DFT results

DFT (PBE) predicts that the (110) surface of NiAg in Pm-3m (4.2 Å film) has a density of electronic states g(E) within roughly 0.2 eV on either side of the Fermi level of 1.671 states/eV per atom and a maximum local spin moment of 0.555 μB.
DFT (r2SCAN) predicts that Nb5CN4(110) surface in I4/m, no. 87 (film 19.7 angstroms in thickness) has a density of electronic states g(E) within roughly 0.2 eV on either side of the Fermi level of 0.373 states/eV per atom.
DFT (PBEsol) predicts that PdCo in P6_3/mmc, no. 194 has a density of electronic states g(E) within roughly 0.2 eV on either side of the Fermi level of 1.021 states/eV per atom, a Fermi velocity averaged over the Fermi surface of 3.326 10⁵ m/s, a near-EF spin polarization of -73.09 % and a maximum local spin moment of 1.937 μB. As measured, PdCo (phase not stated) has an ordered moment of 1.97 μB (for Co, neutron diffraction).
DFT (r2SCAN) predicts that WGeSi(010) surface in Fmm2, no. 42 (film 14.0 angstroms in thickness) has a density of electronic states g(E) within roughly 0.2 eV on either side of the Fermi level of 0.507 states/eV per atom.
DFT (PBEsol) predicts that Pt in Fm-3m has a density of electronic states g(E) within roughly 0.2 eV on either side of the Fermi level of 1.784 states/eV per atom and a Fermi velocity averaged over the Fermi surface of 4.312 10⁵ m/s.
DFT (PBE) predicts that RuVO4(010) surface in Cmmm, no. 65 (film 10.0 angstroms in thickness) has a density of electronic states g(E) within roughly 0.2 eV on either side of the Fermi level of 0.754 states/eV per atom.
DFT (PBEsol) predicts that AuCu3-type In3Y has a density of electronic states g(E) within roughly 0.2 eV on either side of the Fermi level of 0.477 states/eV per atom.
DFT (PBEsol) gives fcc cobalt(001) surface (film 8.7 angstroms in thickness) a density of electronic states g(E) within roughly 0.2 eV on either side of the Fermi level of 1.177 states/eV per atom, a near-EF spin polarization of -75.46 % and a maximum local spin moment of 1.823 μB.
DFT (r2SCAN) predicts that zirconium disilicide(001) surface in Cmcm, no. 63 (film 11.0 angstroms in thickness) has a density of electronic states g(E) within roughly 0.2 eV on either side of the Fermi level of 0.260 states/eV per atom.
DFT (PBE) predicts that Al2AgNi(11-20) surface in R3m, no. 160 (film 4.3 angstroms in thickness) (remark: doubtful) has a density of electronic states g(E) within roughly 0.2 eV on either side of the Fermi level of 0.691 states/eV per atom.
PW91 predicts that Al4Ti(11-20) surface in R-3m, no. 166 (film 8.8 angstroms in thickness) has a density of electronic states g(E) within roughly 0.2 eV on either side of the Fermi level of 0.718 states/eV per atom.
DFT (PBE) gives the (110) surface of W4Mo in C2/m (12.7 Å film) a density of electronic states g(E) within roughly 0.2 eV on either side of the Fermi level of 0.726 states/eV per atom.
DFT (PBE) gives PtW(001) surface in Pmma, no. 51 (film 19.9 angstroms in thickness) a density of electronic states g(E) within roughly 0.2 eV on either side of the Fermi level of 0.725 states/eV per atom.
DFT (LDA) gives δ-SnAu(10-10) surface (film 11.3 angstroms in thickness) a density of electronic states g(E) within roughly 0.2 eV on either side of the Fermi level of 0.509 states/eV per atom.
DFT (r2SCAN) gives HfTi2CN2(110) surface in I4/mmm, no. 139 (film 8.8 angstroms in thickness) a density of electronic states g(E) within roughly 0.2 eV on either side of the Fermi level of 0.286 states/eV per atom.
r²SCAN+SOC predicts that TlCu2Se2 in I4/mmm, no. 139 has a density of electronic states g(E) within roughly 0.2 eV on either side of the Fermi level of 0.445 states/eV per atom.
DFT (LDA) predicts that Al2NiCo(110) surface in P4/mmm, no. 123 (film 8.2 angstroms in thickness) has a density of electronic states g(E) within roughly 0.2 eV on either side of the Fermi level of 0.599 states/eV per atom and a maximum local spin moment of 0.009 μB.
rev-vdW-DF2 predicts that a sheet of GaCCl in P-3m1 (1 layer) has a density of electronic states g(E) within roughly 0.2 eV on either side of the Fermi level of 0.123 states/eV per atom.
PBE+D3(BJ) predicts that GaTlSeTe in R3m, no. 160 has a density of electronic states g(E) within roughly 0.2 eV on either side of the Fermi level of 0.114 states/eV per atom.
DFT (PBE) gives a (100) surface slab of nickel monosilicide (~10 Å thick, outermost Si replaced by Al) a density of electronic states g(E) within roughly 0.2 eV on either side of the Fermi level of 0.437 states/eV per atom.
DFT (LDA) gives MoTi(100) surface in Cmmm, no. 65 (film 11.1 angstroms in thickness) a density of electronic states g(E) within roughly 0.2 eV on either side of the Fermi level of 1.379 states/eV per atom.
WC gives NiCoFe2(110) surface in P4/mmm, no. 123 (film 6.1 angstroms in thickness) a density of electronic states g(E) within roughly 0.2 eV on either side of the Fermi level of 0.905 states/eV per atom, a near-EF spin polarization of -59.30 % and a maximum local spin moment of 2.984 μB.
DFT (PBE) gives HgSr(110) surface in Pm-3m, no. 221 (film 14.2 angstroms in thickness) (remark: doubtful) a density of electronic states g(E) within roughly 0.2 eV on either side of the Fermi level of 0.724 states/eV per atom.
DFT (r2SCAN) gives AlB2-type magnesium diboride a density of electronic states g(E) within roughly 0.2 eV on either side of the Fermi level of 0.219 states/eV per atom and a Fermi velocity averaged over the Fermi surface of 8.731 10⁵ m/s.
DFT (r2SCAN) gives ordered Hf0.25Zr0.75N(100) surface in Imm2, no. 44 (film 7.9 angstroms in thickness) a density of electronic states g(E) within roughly 0.2 eV on either side of the Fermi level of 0.504 states/eV per atom.
DFT (PBEsol) predicts that NiCo(10-10) surface in R-3m, no. 166 (film 5.6 angstroms in thickness) has a density of electronic states g(E) within roughly 0.2 eV on either side of the Fermi level of 1.410 states/eV per atom, a near-EF spin polarization of -78.18 % and a maximum local spin moment of 1.846 μB.
DFT (r2SCAN) gives the (100) surface of LaPd2Sb2 in P4/nmm (4.6 Å film) a density of electronic states g(E) within roughly 0.2 eV on either side of the Fermi level of 0.515 states/eV per atom.
AM05 predicts that a (001) surface slab of Zr2N2O (~8 Å thick, indexed on the ordered crystal's axes, outermost O replaced by Se) has a density of electronic states g(E) within roughly 0.2 eV on either side of the Fermi level of 0.099 states/eV per atom.
revPBE gives Hg2K in Imma, no. 74 a density of electronic states g(E) within roughly 0.2 eV on either side of the Fermi level of 0.445 states/eV per atom.
DFT (PBEsol) gives a (111) film of ZrIr3 (about 9 Å thick, with Al for the outermost Ir) a density of electronic states g(E) within roughly 0.2 eV on either side of the Fermi level of 0.540 states/eV per atom.
DFT (PBEsol) predicts that Ru2NbTi(110) surface in Fm-3m, no. 225 (film 4.4 angstroms in thickness) (remark: doubtful) has a density of electronic states g(E) within roughly 0.2 eV on either side of the Fermi level of 0.896 states/eV per atom.
DFT (PBEsol) predicts that a (110) film of TaTe4 (about 9 Å thick, with S for the outermost Te) has a density of electronic states g(E) within roughly 0.2 eV on either side of the Fermi level of 0.468 states/eV per atom.